Relaxed structures from a DFT study of the reaction H2 → H* + H* (dissociative adsorption) on bare wurtzite ZnO(10-10)

They can include metastable forms, forms that only their symmetry keeps from distorting, and reference structures, such as a clean host or a free molecule. Many lattices were held, and may come from another functional. Learned potentials proposed many of the starting structures, and made any amorphous part.

A slab (2 H, 64 O and 64 Zn atoms), relaxed in r2SCAN+rVV10 with the first 64 atoms held:
130
Lattice="12.9027 0 0 0 10.3924 0 0 0 25" pbc="T T F"
O 1.611 1.972 6
O 4.837 1.972 6
O 8.062 1.972 6
O 11.288 1.972 6
O 1.611 7.168 6
O 4.837 7.168 6
O 8.062 7.168 6
O 11.288 7.168 6
Zn 1.607 0.163 6.344
Zn 4.833 0.163 6.344
Zn 8.059 0.163 6.344
Zn 11.284 0.163 6.344
Zn 1.607 5.359 6.344
Zn 4.833 5.359 6.344
Zn 8.059 5.359 6.344
Zn 11.284 5.359 6.344
Zn 3.224 2.578 6.815
Zn 6.45 2.578 6.815
Zn 9.675 2.578 6.815
Zn 12.901 2.578 6.815
Zn 3.224 7.774 6.815
Zn 6.45 7.774 6.815
Zn 9.675 7.774 6.815
Zn 12.901 7.774 6.815
O 3.22 4.541 6.964
O 6.446 4.541 6.964
O 9.671 4.541 6.964
O 12.897 4.541 6.964
O 3.22 9.737 6.964
O 6.446 9.737 6.964
O 9.671 9.737 6.964
O 12.897 9.737 6.964
O 0.003 1.941 8.765
O 3.228 1.941 8.765
O 6.454 1.941 8.765
O 9.68 1.941 8.765
O 0.003 7.137 8.765
O 3.228 7.137 8.765
O 6.454 7.137 8.765
O 9.68 7.137 8.765
Zn -0.001 5.179 8.878
Zn 3.225 5.179 8.878
Zn 6.45 5.179 8.878
Zn 9.676 5.179 8.878
Zn -0.001 10.376 8.878
Zn 3.225 10.376 8.878
Zn 6.45 10.376 8.878
Zn 9.676 10.376 8.878
Zn 1.616 2.556 9.675
Zn 4.841 2.556 9.675
Zn 8.067 2.556 9.675
Zn 11.293 2.556 9.675
Zn 1.616 7.752 9.675
Zn 4.841 7.752 9.675
Zn 8.067 7.752 9.675
Zn 11.293 7.752 9.675
O 1.612 4.53 9.758
O 4.838 4.53 9.758
O 8.064 4.53 9.758
O 11.289 4.53 9.758
O 1.612 9.726 9.758
O 4.838 9.726 9.758
O 8.064 9.726 9.758
O 11.289 9.726 9.758
O 1.615 1.934 11.563
O 4.851 1.931 11.561
O 8.086 1.934 11.563
O 11.3 1.932 11.56
Zn 1.626 5.15 11.646
Zn 8.078 5.15 11.647
Zn 4.853 5.15 11.646
Zn 11.303 5.15 11.645
O 1.625 7.128 11.562
O 4.853 7.128 11.561
O 8.079 7.127 11.562
O 11.302 7.127 11.559
Zn 4.853 10.347 11.648
Zn 1.624 10.351 11.644
Zn 8.081 10.35 11.645
Zn 11.302 10.351 11.642
Zn 3.234 2.574 12.442
Zn 6.469 2.575 12.441
Zn 0.011 7.765 12.449
Zn 3.24 7.779 12.442
Zn 6.467 7.779 12.443
Zn 0 2.586 12.459
Zn 9.699 2.586 12.462
Zn 9.693 7.765 12.452
O 0.011 4.546 12.565
O 3.239 4.535 12.56
O 6.464 4.535 12.561
O 9.69 4.547 12.567
O 0.009 9.728 12.56
O 3.236 9.738 12.564
O 6.466 9.739 12.566
O 9.692 9.728 12.562
O 0.015 1.946 14.361
O 3.24 1.94 14.359
O 6.469 1.941 14.359
O 9.692 1.946 14.362
O 3.242 7.138 14.356
O 6.467 7.138 14.357
O 9.71 7.137 14.372
O 12.9 7.136 14.37
Zn 3.24 5.173 14.508
Zn 6.466 5.173 14.51
Zn 9.709 5.164 14.523
Zn 12.897 5.163 14.521
Zn 0.024 10.375 14.491
Zn 3.234 10.366 14.521
Zn 6.469 10.369 14.524
Zn 9.678 10.375 14.495
Zn 1.628 2.771 14.971
Zn 4.855 2.764 14.971
Zn 8.081 2.772 14.973
Zn 1.623 7.943 14.976
Zn 8.085 7.946 14.98
Zn 4.856 7.958 14.978
Zn 11.307 7.993 14.994
Zn 11.307 2.702 15.11
O 1.624 4.58 15.333
O 4.852 4.572 15.334
O 8.08 4.58 15.337
O 1.619 9.753 15.336
O 4.851 9.766 15.338
O 8.083 9.755 15.34
O 11.303 4.54 15.355
O 11.303 9.806 15.352
H 11.293 1.225 16.759
H 11.293 1.908 17.101

A slab (2 H, 64 O and 64 Zn atoms), relaxed in r2SCAN+rVV10 with the first 64 atoms held:
130
Lattice="12.9027 0 0 0 10.3924 0 0 0 25" pbc="T T F"
O 1.611 1.972 6
O 4.837 1.972 6
O 8.062 1.972 6
O 11.288 1.972 6
O 1.611 7.168 6
O 4.837 7.168 6
O 8.062 7.168 6
O 11.288 7.168 6
Zn 1.607 0.163 6.344
Zn 4.833 0.163 6.344
Zn 8.059 0.163 6.344
Zn 11.284 0.163 6.344
Zn 1.607 5.359 6.344
Zn 4.833 5.359 6.344
Zn 8.059 5.359 6.344
Zn 11.284 5.359 6.344
Zn 3.224 2.578 6.815
Zn 6.45 2.578 6.815
Zn 9.675 2.578 6.815
Zn 12.901 2.578 6.815
Zn 3.224 7.774 6.815
Zn 6.45 7.774 6.815
Zn 9.675 7.774 6.815
Zn 12.901 7.774 6.815
O 3.22 4.541 6.964
O 6.446 4.541 6.964
O 9.671 4.541 6.964
O 12.897 4.541 6.964
O 3.22 9.737 6.964
O 6.446 9.737 6.964
O 9.671 9.737 6.964
O 12.897 9.737 6.964
O 0.003 1.941 8.765
O 3.228 1.941 8.765
O 6.454 1.941 8.765
O 9.68 1.941 8.765
O 0.003 7.137 8.765
O 3.228 7.137 8.765
O 6.454 7.137 8.765
O 9.68 7.137 8.765
Zn -0.001 5.179 8.878
Zn 3.225 5.179 8.878
Zn 6.45 5.179 8.878
Zn 9.676 5.179 8.878
Zn -0.001 10.376 8.878
Zn 3.225 10.376 8.878
Zn 6.45 10.376 8.878
Zn 9.676 10.376 8.878
Zn 1.616 2.556 9.675
Zn 4.841 2.556 9.675
Zn 8.067 2.556 9.675
Zn 11.293 2.556 9.675
Zn 1.616 7.752 9.675
Zn 4.841 7.752 9.675
Zn 8.067 7.752 9.675
Zn 11.293 7.752 9.675
O 1.612 4.53 9.758
O 4.838 4.53 9.758
O 8.064 4.53 9.758
O 11.289 4.53 9.758
O 1.612 9.726 9.758
O 4.838 9.726 9.758
O 8.064 9.726 9.758
O 11.289 9.726 9.758
O 1.622 1.931 11.56
O 4.847 1.931 11.562
O 8.073 1.931 11.562
O 11.299 1.931 11.562
Zn 1.62 5.153 11.642
Zn 4.845 5.156 11.644
Zn 8.072 5.151 11.647
Zn 11.3 5.155 11.644
O 1.621 7.127 11.559
O 4.839 7.131 11.564
O 8.072 7.128 11.562
O 11.305 7.13 11.563
Zn 1.622 10.347 11.645
Zn 4.844 10.346 11.646
Zn 8.07 10.347 11.645
Zn 11.298 10.346 11.645
Zn 0.011 2.57 12.449
Zn 3.233 2.571 12.45
Zn 6.46 2.581 12.444
Zn 9.686 2.581 12.444
Zn 6.457 7.771 12.444
Zn 9.689 7.771 12.443
Zn 0.019 7.783 12.456
Zn 3.222 7.781 12.457
O 0.009 4.532 12.56
O 3.231 4.533 12.559
O 6.457 4.541 12.564
O 9.687 4.541 12.564
O 0.008 9.743 12.564
O 3.232 9.741 12.566
O 6.458 9.732 12.561
O 9.684 9.732 12.56
O 0.025 1.942 14.369
O 3.223 1.941 14.369
O 6.463 1.942 14.358
O 9.691 1.942 14.359
O 0.009 7.141 14.357
O 3.234 7.142 14.359
O 6.461 7.137 14.362
O 9.687 7.136 14.36
Zn 3.243 5.179 14.492
Zn 6.457 5.171 14.519
Zn 9.686 5.171 14.519
Zn 12.899 5.179 14.493
Zn 0.024 10.361 14.52
Zn 3.217 10.36 14.522
Zn 6.458 10.369 14.51
Zn 9.689 10.369 14.507
Zn 1.625 2.791 14.989
Zn 4.847 2.753 14.979
Zn 8.077 2.759 14.981
Zn 11.308 2.754 14.98
Zn 4.846 7.965 14.972
Zn 8.075 7.962 14.976
Zn 11.301 7.963 14.972
Zn 1.621 7.904 15.098
O 1.62 4.604 15.347
O 4.841 4.564 15.337
O 8.071 4.568 15.34
O 11.302 4.565 15.339
O 4.844 9.773 15.336
O 8.074 9.771 15.333
O 11.301 9.772 15.335
O 1.62 9.741 15.352
H 1.615 6.422 16.746
H 1.615 7.098 17.1

A slab (2 H, 64 O and 64 Zn atoms), relaxed in r2SCAN+rVV10 with the first 64 atoms held:
130
Lattice="12.9027 0 0 0 10.3924 0 0 0 25" pbc="T T F"
O 1.611 1.972 6
O 4.837 1.972 6
O 8.062 1.972 6
O 11.288 1.972 6
O 1.611 7.168 6
O 4.837 7.168 6
O 8.062 7.168 6
O 11.288 7.168 6
Zn 1.607 0.163 6.344
Zn 4.833 0.163 6.344
Zn 8.059 0.163 6.344
Zn 11.284 0.163 6.344
Zn 1.607 5.359 6.344
Zn 4.833 5.359 6.344
Zn 8.059 5.359 6.344
Zn 11.284 5.359 6.344
Zn 3.224 2.578 6.815
Zn 6.45 2.578 6.815
Zn 9.676 2.578 6.815
Zn 12.901 2.578 6.815
Zn 3.224 7.774 6.815
Zn 6.45 7.774 6.815
Zn 9.676 7.774 6.815
Zn 12.901 7.774 6.815
O 3.22 4.541 6.964
O 6.446 4.541 6.964
O 9.672 4.541 6.964
O 12.897 4.541 6.964
O 3.22 9.737 6.964
O 6.446 9.737 6.964
O 9.672 9.737 6.964
O 12.897 9.737 6.964
O 0.003 1.941 8.765
O 3.228 1.941 8.765
O 6.454 1.941 8.765
O 9.68 1.941 8.765
O 0.003 7.137 8.765
O 3.228 7.137 8.765
O 6.454 7.137 8.765
O 9.68 7.137 8.765
Zn -0.001 5.179 8.878
Zn 3.225 5.179 8.878
Zn 6.45 5.179 8.878
Zn 9.676 5.179 8.878
Zn -0.001 10.376 8.878
Zn 3.225 10.376 8.878
Zn 6.45 10.376 8.878
Zn 9.676 10.376 8.878
Zn 1.616 2.556 9.675
Zn 4.841 2.556 9.675
Zn 8.067 2.556 9.675
Zn 11.293 2.556 9.675
Zn 1.616 7.752 9.675
Zn 4.841 7.752 9.675
Zn 8.067 7.752 9.675
Zn 11.293 7.752 9.675
O 1.612 4.53 9.758
O 4.838 4.53 9.758
O 8.064 4.53 9.758
O 11.289 4.53 9.758
O 1.612 9.726 9.758
O 4.838 9.726 9.758
O 8.064 9.726 9.758
O 11.289 9.726 9.758
O 1.624 1.931 11.563
O 4.848 1.933 11.563
O 8.074 1.932 11.562
O 11.302 1.933 11.561
Zn 1.623 5.156 11.644
Zn 4.848 5.152 11.647
Zn 8.075 5.156 11.644
Zn 11.301 5.153 11.642
O 1.614 7.131 11.564
O 4.846 7.129 11.562
O 8.08 7.131 11.563
O 11.299 7.127 11.56
Zn 1.624 10.346 11.647
Zn 4.845 10.347 11.646
Zn 8.071 10.346 11.645
Zn 11.301 10.348 11.644
Zn 3.236 2.58 12.449
Zn 6.463 2.581 12.446
Zn 9.689 2.571 12.449
Zn 3.231 7.773 12.446
Zn 6.463 7.774 12.443
Zn 0.012 2.571 12.451
Zn 9.696 7.783 12.455
Zn 12.901 7.782 12.459
O 0.009 4.534 12.559
O 3.233 4.541 12.565
O 6.462 4.541 12.563
O 9.688 4.533 12.558
O 0.009 9.743 12.566
O 3.234 9.734 12.566
O 6.458 9.735 12.562
O 9.686 9.743 12.561
O 0.002 1.943 14.372
O 3.238 1.943 14.365
O 6.466 1.944 14.362
O 9.704 1.943 14.368
O 0.011 7.142 14.361
O 3.236 7.137 14.364
O 6.464 7.138 14.361
O 9.689 7.143 14.357
Zn 0.021 5.179 14.493
Zn 3.232 5.172 14.519
Zn 6.466 5.172 14.518
Zn 9.678 5.18 14.491
Zn 3.235 10.369 14.519
Zn 6.462 10.37 14.512
Zn 9.703 10.362 14.514
Zn 12.898 10.362 14.522
Zn 1.623 2.753 14.99
Zn 4.854 2.764 14.983
Zn 8.084 2.754 14.983
Zn 11.304 2.789 14.989
Zn 1.623 7.963 14.978
Zn 4.851 7.958 14.98
Zn 8.078 7.966 14.972
Zn 11.301 7.908 15.094
O 1.618 4.565 15.341
O 4.849 4.573 15.339
O 8.08 4.565 15.337
O 11.3 4.603 15.345
O 1.619 9.772 15.34
O 4.85 9.767 15.338
O 8.079 9.774 15.334
O 11.299 9.744 15.352
H 11.291 6.403 16.756
H 11.288 7.082 17.105

A slab (2 H, 64 O and 64 Zn atoms), relaxed in r2SCAN+rVV10 with the first 64 atoms held:
130
Lattice="12.9027 0 0 0 10.3924 0 0 0 25" pbc="T T F"
O 1.611 1.972 6
O 4.837 1.972 6
O 8.062 1.972 6
O 11.288 1.972 6
O 1.611 7.168 6
O 4.837 7.168 6
O 8.062 7.168 6
O 11.288 7.168 6
Zn 1.607 0.163 6.344
Zn 4.833 0.163 6.344
Zn 8.059 0.163 6.344
Zn 11.284 0.163 6.344
Zn 1.607 5.359 6.344
Zn 4.833 5.359 6.344
Zn 8.059 5.359 6.344
Zn 11.284 5.359 6.344
Zn 3.224 2.578 6.815
Zn 6.45 2.578 6.815
Zn 9.675 2.578 6.815
Zn 12.901 2.578 6.815
Zn 3.224 7.774 6.815
Zn 6.45 7.774 6.815
Zn 9.675 7.774 6.815
Zn 12.901 7.774 6.815
O 3.22 4.541 6.964
O 6.446 4.541 6.964
O 9.671 4.541 6.964
O 12.897 4.541 6.964
O 3.22 9.737 6.964
O 6.446 9.737 6.964
O 9.671 9.737 6.964
O 12.897 9.737 6.964
O 0.003 1.941 8.765
O 3.228 1.941 8.765
O 6.454 1.941 8.765
O 9.68 1.941 8.765
O 0.003 7.137 8.765
O 3.228 7.137 8.765
O 6.454 7.137 8.765
O 9.68 7.137 8.765
Zn -0.001 5.179 8.878
Zn 3.225 5.179 8.878
Zn 6.45 5.179 8.878
Zn 9.676 5.179 8.878
Zn -0.001 10.376 8.878
Zn 3.225 10.376 8.878
Zn 6.45 10.376 8.878
Zn 9.676 10.376 8.878
Zn 1.616 2.556 9.675
Zn 4.841 2.556 9.675
Zn 8.067 2.556 9.675
Zn 11.293 2.556 9.675
Zn 1.616 7.752 9.675
Zn 4.841 7.752 9.675
Zn 8.067 7.752 9.675
Zn 11.293 7.752 9.675
O 1.612 4.53 9.758
O 4.838 4.53 9.758
O 8.064 4.53 9.758
O 11.289 4.53 9.758
O 1.612 9.726 9.758
O 4.838 9.726 9.758
O 8.064 9.726 9.758
O 11.289 9.726 9.758
O 1.622 1.931 11.56
O 4.841 1.934 11.563
O 8.074 1.931 11.562
O 11.306 1.935 11.563
Zn 11.298 5.15 11.646
Zn 1.622 5.151 11.644
Zn 4.848 5.151 11.646
Zn 8.074 5.151 11.645
O 1.62 7.127 11.56
O 4.847 7.128 11.563
O 8.072 7.128 11.562
O 11.297 7.127 11.562
Zn 1.622 10.35 11.642
Zn 8.071 10.347 11.646
Zn 4.843 10.351 11.643
Zn 11.3 10.352 11.643
Zn 6.458 2.576 12.444
Zn 9.69 2.577 12.445
Zn 0.008 7.768 12.448
Zn 3.232 7.766 12.449
Zn 6.46 7.777 12.446
Zn 9.686 7.776 12.447
Zn 0.019 2.584 12.457
Zn 3.225 2.585 12.456
O 0.008 4.545 12.562
O 3.234 4.546 12.562
O 6.46 4.537 12.562
O 9.685 4.537 12.563
O 0.01 9.73 12.558
O 3.231 9.728 12.56
O 6.456 9.737 12.563
O 9.687 9.736 12.562
O 0.014 1.946 14.359
O 3.242 1.946 14.359
O 6.464 1.94 14.361
O 9.695 1.941 14.361
O 0.025 7.138 14.367
O 3.221 7.138 14.369
O 6.463 7.139 14.361
O 9.689 7.137 14.362
Zn 0.028 5.165 14.514
Zn 3.218 5.165 14.516
Zn 6.464 5.173 14.511
Zn 9.688 5.171 14.514
Zn 3.249 10.375 14.492
Zn 6.458 10.367 14.516
Zn 9.692 10.368 14.514
Zn 12.901 10.376 14.492
Zn 4.853 2.772 14.973
Zn 8.08 2.758 14.979
Zn 11.308 2.771 14.975
Zn 4.843 7.946 14.981
Zn 11.307 7.947 14.983
Zn 1.622 7.989 14.987
Zn 8.077 7.96 14.982
Zn 1.63 2.706 15.097
O 1.622 4.544 15.35
O 4.845 4.581 15.334
O 8.074 4.568 15.338
O 11.305 4.58 15.337
O 1.623 9.803 15.346
O 4.845 9.757 15.338
O 8.075 9.77 15.336
O 11.305 9.758 15.338
H 1.617 1.214 16.745
H 1.615 1.895 17.091

A slab (2 H, 64 O and 64 Zn atoms), relaxed in r2SCAN+rVV10 with the first 64 atoms held:
130
Lattice="12.9027 0 0 0 10.3924 0 0 0 25" pbc="T T F"
O 1.611 1.972 6
O 4.837 1.972 6
O 8.062 1.972 6
O 11.288 1.972 6
O 1.611 7.168 6
O 4.837 7.168 6
O 8.062 7.168 6
O 11.288 7.168 6
Zn 1.607 0.163 6.344
Zn 4.833 0.163 6.344
Zn 8.059 0.163 6.344
Zn 11.284 0.163 6.344
Zn 1.607 5.359 6.344
Zn 4.833 5.359 6.344
Zn 8.059 5.359 6.344
Zn 11.284 5.359 6.344
Zn 3.224 2.578 6.815
Zn 6.45 2.578 6.815
Zn 9.675 2.578 6.815
Zn 12.901 2.578 6.815
Zn 3.224 7.774 6.815
Zn 6.45 7.774 6.815
Zn 9.675 7.774 6.815
Zn 12.901 7.774 6.815
O 3.22 4.541 6.964
O 6.446 4.541 6.964
O 9.671 4.541 6.964
O 12.897 4.541 6.964
O 3.22 9.737 6.964
O 6.446 9.737 6.964
O 9.671 9.737 6.964
O 12.897 9.737 6.964
O 0.003 1.941 8.765
O 3.228 1.941 8.765
O 6.454 1.941 8.765
O 9.68 1.941 8.765
O 0.003 7.137 8.765
O 3.228 7.137 8.765
O 6.454 7.137 8.765
O 9.68 7.137 8.765
Zn -0.001 5.179 8.878
Zn 3.225 5.179 8.878
Zn 6.45 5.179 8.878
Zn 9.676 5.179 8.878
Zn -0.001 10.376 8.878
Zn 3.225 10.376 8.878
Zn 6.45 10.376 8.878
Zn 9.676 10.376 8.878
Zn 1.616 2.556 9.675
Zn 4.841 2.556 9.675
Zn 8.067 2.556 9.675
Zn 11.293 2.556 9.675
Zn 1.616 7.752 9.675
Zn 4.841 7.752 9.675
Zn 8.067 7.752 9.675
Zn 11.293 7.752 9.675
O 1.612 4.53 9.758
O 4.838 4.53 9.758
O 8.064 4.53 9.758
O 11.289 4.53 9.758
O 1.612 9.726 9.758
O 4.838 9.726 9.758
O 8.064 9.726 9.758
O 11.289 9.726 9.758
O 1.591 1.938 11.569
O 4.842 1.932 11.57
O 8.094 1.938 11.569
O 11.293 1.932 11.551
Zn 1.633 5.147 11.641
Zn 4.843 5.145 11.645
Zn 8.051 5.146 11.641
Zn 11.294 5.152 11.637
O 1.628 7.13 11.562
O 4.844 7.127 11.561
O 8.059 7.13 11.562
O 11.295 7.136 11.565
Zn 1.61 10.362 11.639
Zn 8.073 10.361 11.639
Zn 11.294 10.364 11.629
Zn 4.841 10.35 11.652
Zn 0.015 7.748 12.444
Zn 9.673 7.748 12.444
Zn 3.237 7.783 12.444
Zn 6.45 7.783 12.445
Zn 3.213 2.563 12.456
Zn 6.471 2.561 12.455
Zn 9.719 2.601 12.497
Zn 12.868 2.602 12.497
O 0.011 4.564 12.537
O 9.673 4.564 12.536
O 3.235 4.527 12.56
O 6.449 4.525 12.561
O 3.218 9.744 12.574
O 6.465 9.744 12.574
O 9.696 9.714 12.569
O 12.89 9.715 12.569
Zn 0.1 0.065 14.416
Zn 9.584 0.065 14.414
O 3.212 1.939 14.381
O 6.474 1.937 14.38
O 9.711 1.977 14.366
O 12.882 1.977 14.365
O 0.012 7.109 14.373
O 3.242 7.13 14.354
O 6.446 7.129 14.355
O 9.675 7.108 14.373
Zn 9.708 5.085 14.5
Zn 12.882 5.087 14.5
Zn 3.237 5.158 14.505
Zn 6.451 5.157 14.507
Zn 3.216 10.369 14.537
Zn 6.468 10.368 14.537
Zn 4.844 2.743 14.982
Zn 1.586 2.774 15.003
Zn 8.102 2.771 14.999
Zn 11.295 7.807 14.987
Zn 1.633 7.919 14.989
Zn 8.056 7.92 14.989
Zn 4.845 7.957 14.985
O 11.296 4.467 15.294
O 1.623 4.592 15.338
O 4.843 4.556 15.335
O 8.065 4.589 15.337
O 1.587 9.731 15.348
O 8.097 9.732 15.348
O 11.293 9.716 15.314
O 4.842 9.766 15.342
Zn 11.299 2.594 15.607
H 11.293 10.155 16.186
H 11.298 1.598 16.815

A slab (2 H, 64 O and 64 Zn atoms), relaxed in r2SCAN+rVV10 with the first 64 atoms held:
130
Lattice="12.9027 0 0 0 10.3924 0 0 0 25" pbc="T T F"
O 1.611 1.972 6
O 4.837 1.972 6
O 8.062 1.972 6
O 11.288 1.972 6
O 1.611 7.168 6
O 4.837 7.168 6
O 8.062 7.168 6
O 11.288 7.168 6
Zn 1.607 0.163 6.344
Zn 4.833 0.163 6.344
Zn 8.059 0.163 6.344
Zn 11.284 0.163 6.344
Zn 1.607 5.359 6.344
Zn 4.833 5.359 6.344
Zn 8.059 5.359 6.344
Zn 11.284 5.359 6.344
Zn 3.224 2.578 6.815
Zn 6.45 2.578 6.815
Zn 9.676 2.578 6.815
Zn 12.901 2.578 6.815
Zn 3.224 7.774 6.815
Zn 6.45 7.774 6.815
Zn 9.676 7.774 6.815
Zn 12.901 7.774 6.815
O 3.22 4.541 6.964
O 6.446 4.541 6.964
O 9.672 4.541 6.964
O 12.897 4.541 6.964
O 3.22 9.737 6.964
O 6.446 9.737 6.964
O 9.672 9.737 6.964
O 12.897 9.737 6.964
O 0.003 1.941 8.765
O 3.228 1.941 8.765
O 6.454 1.941 8.765
O 9.68 1.941 8.765
O 0.003 7.137 8.765
O 3.228 7.137 8.765
O 6.454 7.137 8.765
O 9.68 7.137 8.765
Zn -0.001 5.179 8.878
Zn 3.225 5.179 8.878
Zn 6.45 5.179 8.878
Zn 9.676 5.179 8.878
Zn -0.001 10.376 8.878
Zn 3.225 10.376 8.878
Zn 6.45 10.376 8.878
Zn 9.676 10.376 8.878
Zn 1.616 2.556 9.675
Zn 4.841 2.556 9.675
Zn 8.067 2.556 9.675
Zn 11.293 2.556 9.675
Zn 1.616 7.752 9.675
Zn 4.841 7.752 9.675
Zn 8.067 7.752 9.675
Zn 11.293 7.752 9.675
O 1.612 4.53 9.758
O 4.838 4.53 9.758
O 8.064 4.53 9.758
O 11.289 4.53 9.758
O 1.612 9.726 9.758
O 4.838 9.726 9.758
O 8.064 9.726 9.758
O 11.289 9.726 9.758
O 11.296 7.123 11.544
O 1.624 1.926 11.562
O 4.847 1.927 11.564
O 8.069 1.925 11.561
O 11.298 1.943 11.565
Zn 1.623 5.171 11.641
Zn 4.847 5.162 11.644
Zn 8.07 5.171 11.641
Zn 11.298 5.154 11.643
O 1.602 7.147 11.574
O 4.845 7.14 11.575
O 8.087 7.147 11.574
Zn 1.631 10.341 11.638
Zn 8.055 10.34 11.638
Zn 11.294 10.364 11.621
Zn 4.844 10.341 11.653
Zn 0.018 2.591 12.437
Zn 9.676 2.592 12.436
Zn 3.236 2.58 12.45
Zn 6.459 2.579 12.45
Zn 3.22 7.773 12.466
Zn 6.47 7.773 12.467
Zn 9.722 7.755 12.499
Zn 12.87 7.759 12.497
O 9.691 9.733 12.538
O 12.898 9.736 12.538
O 0.012 4.544 12.556
O 3.232 4.541 12.556
O 6.46 4.541 12.557
O 9.68 4.545 12.556
O 3.229 9.736 12.577
O 6.458 9.736 12.578
O 0.007 1.914 14.355
O 3.227 1.932 14.367
O 6.472 1.931 14.367
O 9.692 1.914 14.353
O 3.222 7.144 14.386
O 6.474 7.144 14.387
O 9.754 7.182 14.386
O 12.845 7.182 14.384
Zn 0.083 10.343 14.414
Zn 9.608 10.343 14.412
Zn 0.009 5.216 14.499
Zn 3.234 5.174 14.509
Zn 6.46 5.174 14.51
Zn 9.684 5.216 14.5
Zn 3.229 10.355 14.536
Zn 6.464 10.353 14.537
Zn 11.302 2.776 14.929
Zn 4.851 2.748 14.978
Zn 1.613 2.767 14.973
Zn 8.088 2.765 14.973
Zn 1.58 7.916 15.021
Zn 4.848 7.946 15.004
Zn 8.117 7.918 15.022
O 1.612 4.575 15.318
O 4.846 4.56 15.323
O 8.082 4.573 15.318
O 11.298 4.57 15.297
O 11.297 9.756 15.289
O 1.611 9.744 15.36
O 8.082 9.745 15.362
O 4.846 9.76 15.353
Zn 11.303 7.59 15.594
H 11.295 9.962 16.233
H 11.299 7.486 17.128
